Calculated properties

We ran r2SCAN meta-GGA on Ni at infinite dilution in orthorhombic Co₆Ge₂Si (Amm2) and found that its E_sol(Ni) is -0.37 eV, its ΔH_sol(Ni) at saturation is -0.05 eV and its Ni-induced volume change per dopant atom is 0.2 Å3.
When triclinic ReTe₂ (P1̄) is calculated with r2SCAN+rVV10, the mean atomic volume is 26.1 Å³ per atom.
When the (100) surface of IrHgIn3 (Pm-3m) is calculated with r2SCAN meta-GGA (remark: on the IrIn2 side of (100), next to Ir), the EFS(H₂ dissociation, adjacent fragments, r²SCAN) is -0.97 eV.
When Ca3Ir2Ge2 (Pbcm) is calculated with r2SCAN meta-GGA, the mean atomic volume is 21.5 Å³ per atom.
We ran r2SCAN+rVV10 on the (102) surface of Ni4Nb2O9 (Pbcn) and found that its surface energy σ is 1.62 J/m².
We ran r2SCAN meta-GGA on the (110) surface of Mg4CuIn3 (P4/mmm) and found that its surface energy σ is 0.71 J/m².
When hexagonal Ba₂Mg₁₂Zn₇ (P6̄) is calculated with r2SCAN meta-GGA, the magnetization M is 0.00 Bohr magnetons per atom.
When orthorhombic HgCdAsI (Pmma) is calculated with r2SCAN+rVV10, the calculated bandgap is 1.46 eV.
We ran r2SCAN meta-GGA on orthorhombic SiSe (Cmc2₁) and found that its theoretical density is 3.47 g/cm^3, its energy above the convex hull of competing phases is 54 meV/atom and its cohesive energy is 3.94 eV/atom.
When CsAgZrTe3 (P21/m) is calculated with r2SCAN+rVV10, the E_f is -0.97 eV/atom.
When triclinic Ag₂CdSnSe₃S (P1) is calculated with HSE06 hybrid DFT, the calculated smallest valence-to-conduction band separation at the same k-point is 1.04 eV and the calculated E_gap with SO coupling is 0.99 eV.
When orthorhombic Lu₂ReC₂ (Pnma) is calculated with r2SCAN meta-GGA, the theoretical density is 12.11 g/cm^3, the energy above the convex hull of competing phases is -43 meV/atom, the cohesive energy is 6.87 eV/atom and the DOS(EF) is 0.32 per eV per atom.
We ran r2SCAN meta-GGA on rhombohedral Y₄Ag₃In (R3̄m) and found that its magnetization M is 0.00 Bohr magnetons per atom.
Experimentally, ScBO3 (R-3c) has a density of 3.45 g/cm³ (calcite type). We ran r2SCAN meta-GGA on calcite-type ScBO3 (R-3c) and found that its theoretical density is 3.44 g/cm^3, its energy above the convex hull of competing phases is -18 meV/atom and its cohesive energy is 7.02 eV/atom.
We ran the study of a defect (r2SCAN, against HSE06's band edges) on interstitial hydrogen (Hᵢ) in orthorhombic Ba₃SnO₄ (Pmn2₁) and found that its E_form (mid-gap Fermi level, growth conditions favoring the defect) is 0.17 eV.
We ran r2SCAN meta-GGA on the (101̄0) surface plane of hexagonal La₃AgGeS₇ (P6₃) and found that its surface energy σ is 0.63 J/m².
We ran r2SCAN+rVV10 on interstitial copper (Cuᵢ) in monoclinic Hg₂CdSe₃ (Cc) (remark: with the framework broken) and found that its binding energy for single-Cu insertion is -1.04 eV.
We ran r2SCAN meta-GGA on orthorhombic Ti₆₃Fe (Fmm2) (remark: the magnetic order is undecided) and found that its magnetization M is 0.00 Bohr magnetons per atom.
We ran r2SCAN meta-GGA on the (001) surface of HfTaB2 (Pmmn) and found that its surface energy σ is 2.03 J/m².
We ran HSE06 (on a learned potential's structures, which DFT didn't relax again where its forces were small, with any size correction from that potential's own relaxations, and in HSE06's lattice) on BaSrZnWO6 (F-43m) (remark: here with no correction for the supercell's size) and found that its lowest barrier to long-range interstitial H migration with the HSE06 hybrid functional is 0.686 eV.
We ran HSE06 hybrid DFT on a neutral vacancy on the oxygen sublattice (V_O) in geikielite (MgTiO₃) and found that its total magnetic moment change ΔM upon vacancy formation is 0.00 μ_B.
When the (100) surface of BiPtSe (P213) is calculated with BEEF-vdW, on RPBE's structures, the ΔE_ads of O* (DFT, BEEF-vdW) is 1.70 eV, the OOH adsorption energy (BEEF-vdW) is 3.55 eV and the ΔE_O* − ΔE_OOH* (BEEF-vdW) is -1.85 eV.
We ran r2SCAN meta-GGA on trigonal Y₆ZnGe₂S₁₄ (P3) and found that its magnetization M is 0.00 Bohr magnetons per atom.
When Fe8PdGa7Te8O48 (C2) is calculated with HSE06 hybrid DFT, the mean atomic volume is 10.6 Å³ per atom.